At the RPBE level, an isolated Cu adatom on Cu(100) with 0.25 ML of Zn substituted into the surface layer (remark: the same calculation in r2SCAN+rVV10 missed its lab check on metal adatoms; the added element's arrangement is assumed) shows an adatom adsorption energy E_ads (gas-phase atom as zero, negative if bound) of -2.442 eV.

According to RPBE, Pt adatom on Pt(1 ML)/Ru(0001), pseudomorphic (remark: the same calculation in r2SCAN+rVV10 missed its lab check on metal adatoms; the added element's arrangement is assumed) has an adatom adsorption energy E_ads (gas-phase atom as zero, negative if bound) of -3.303 eV.

According to r²SCAN+rVV10, the Ru monomer on a monolayer of Ta strained pseudomorphically to Mo(110) (remark: this method missed its lab check on metal adatoms; the added element's arrangement is assumed) has an adatom adsorption energy E_ads (gas-phase atom as zero, negative if bound) of -6.565 eV.

According to r²SCAN+rVV10, a single Ru adatom on W(110) with Ti in a quarter of its top layer (remark: this method missed its lab check on metal adatoms; the added element's arrangement is assumed) has an adatom adsorption energy E_ads (gas-phase atom as zero, negative if bound) of -6.785 eV.

At the r²SCAN+rVV10 level, an isolated Ir adatom on Ir(111) with 0.25 ML of Ti substituted into the surface layer (remark: this method missed its lab check on metal adatoms; the added element's arrangement is assumed) shows an adatom adsorption energy E_ads (gas-phase atom as zero, negative if bound) of -6.024 eV.

At the GGA-PBEsol level, a single Ir adatom on Ta(110) under 1.5% of biaxial tension (remark: the same calculation in r2SCAN+rVV10 missed its lab check on metal adatoms) shows an adatom adsorption energy E_ads (gas-phase atom as zero, negative if bound) of -9.018 eV.

According to HSE06+D3(BJ)//r²SCAN+rVV10, a Cu monomer on bare GaN(10-10) (remark: the same calculation in r2SCAN+rVV10 missed its lab check on metal adatoms) has an adatom adsorption energy E_ads (gas-phase atom as zero, negative if bound) of -2.144 eV.

According to r²SCAN+rVV10, an isolated Rh atom on H–Si(111) with one H bonded to every outermost Si atom (remark: this method missed its lab check on metal adatoms; it lies within the top layers, so is no ordinary adatom; may depend on the cell and k-mesh) has an adatom adsorption energy E_ads (gas-phase atom as zero, negative if bound) of -4.577 eV.

At the RPBE level, a lone Co atom on otherwise adsorbate-free θ-TaN(0001) with Ta as the outermost layer (remark: the same calculation in r2SCAN+rVV10 missed its lab check on metal adatoms; functionals disagree on its spin) shows an adatom adsorption energy E_ads (gas-phase atom as zero, negative if bound) of -4.430 eV.

At the HSE06+D3(BJ)//r²SCAN+rVV10 level, a single Mn adatom on monolayer WSe2 (remark: the same calculation in r2SCAN+rVV10 missed its lab check on metal adatoms) shows an adatom adsorption energy E_ads (gas-phase atom as zero, negative if bound) of -0.435 eV.

At the GGA-PBEsol level, a single Co adatom on monolayer h-BN (remark: the same calculation in r2SCAN+rVV10 missed its lab check on metal adatoms) shows an adatom adsorption energy E_ads (gas-phase atom as zero, negative if bound) of -0.899 eV.

At the rev-vdW-DF2 level, a single Co adatom on monolayer WS2 (remark: the same calculation in r2SCAN+rVV10 missed its lab check on metal adatoms) shows an adatom adsorption energy E_ads (gas-phase atom as zero, negative if bound) of -2.505 eV.

At the RPBE level, an individual Ag atom on the (0001) surface of Ti (remark: the same calculation in r2SCAN+rVV10 missed its lab check on metal adatoms) shows an adatom adsorption energy E_ads (gas-phase atom as zero, negative if bound) of -2.405 eV.

At the RPBE level, an individual Ru atom on the (10-10) surface of Co (remark: the same calculation in r2SCAN+rVV10 missed its lab check on metal adatoms) shows an adatom adsorption energy E_ads (gas-phase atom as zero, negative if bound) of -4.622 eV.

According to GGA-PBEsol, a single Rh adatom on Rh(111) with 1/4 ML of adsorbed Cl (remark: the same calculation in r2SCAN+rVV10 missed its lab check on metal adatoms; the added element's arrangement is assumed) has an adatom adsorption energy E_ads (gas-phase atom as zero, negative if bound) of -5.183 eV.

At the rev-vdW-DF2 level, a single Al_ad on clean W2N(001) (β-Mo2N type, tetragonal) (remark: the same calculation in r2SCAN+rVV10 missed its lab check on metal adatoms; the surface is metastable, as it has a lower form) shows an adatom adsorption energy E_ads (gas-phase atom as zero, negative if bound) of -4.098 eV.

According to GGA-PBEsol, the Co monomer on a monolayer of Ag strained pseudomorphically to Pt(111) (remark: the same calculation in r2SCAN+rVV10 missed its lab check on metal adatoms; the added element's arrangement is assumed) has an adatom adsorption energy E_ads (gas-phase atom as zero, negative if bound) of -2.975 eV.

According to HSE06+D3(BJ)//r²SCAN+rVV10, a lone tungsten adatom on monolayer MoTe2 (remark: the same calculation in r2SCAN+rVV10 missed its lab check on metal adatoms; the adatom is metastable, as it's lower once it enters or rearranges the surface) has an adatom adsorption energy E_ads (gas-phase atom as zero, negative if bound) of -1.903 eV.

According to rev-vdW-DF2, atomic Zr on single-layer graphene (isolated adatom) (remark: the same calculation in r2SCAN+rVV10 missed its lab check on metal adatoms) has an adatom adsorption energy E_ads (gas-phase atom as zero, negative if bound) of -2.157 eV.

At the RPBE level, an individual Ru atom on the (110) surface of Ag (remark: the same calculation in r2SCAN+rVV10 missed its lab check on metal adatoms; the adatom is metastable, as it's lower once it enters or rearranges the surface) shows an adatom adsorption energy E_ads (gas-phase atom as zero, negative if bound) of -2.760 eV.

According to GGA-PBEsol, an individual Ru atom on the (110) surface of V (remark: the same calculation in r2SCAN+rVV10 missed its lab check on metal adatoms) has an adatom adsorption energy E_ads (gas-phase atom as zero, negative if bound) of -7.673 eV.